Crystal; Symmetry; Case; Functional; Remark; Lowest optical phonon at the zone centre (negative if imaginary) [cm⁻¹]
orthorhombic Cs2Ag2TiS4; C222; -; PET-MAD-S 1.6 (machine-learned potential); -; 26.18
orthorhombic LaYCu2In6; Amm2; -; r2SCAN; -; 28.40
MgTi2Au3; P4/mmm; -; EAM (force field); doubtful: it relaxed to a cell whose proportions differ from the given one's by over 8%; 40.17
gamma-germanium monotelluride; Pnma; biaxially strained by +3% in the (001) plane; r2SCAN+rVV10; -; -26.41
Cu2AgAu; P2/m; -; SevenNet-0 (machine-learned potential); -; 31.37
L12 PtPd3; -; biaxially strained by -2% in the (001) plane; PBEsol; -; 134.2
cubic Laves phase TaCr2; -; biaxially strained by +0.75% in the (111) plane; PBEsol; -; 150.8
orthorhombic nickel monosilicide; Pnma; uniaxial strain ε = +2% along [100]; HSE06; -; 159.8